First-principles data

Compound  Symmetry  Functional  N(E) within ~0.4 eV of E_F [states/eV per atom]
TaIrSi  Pnma  HSE06  0.175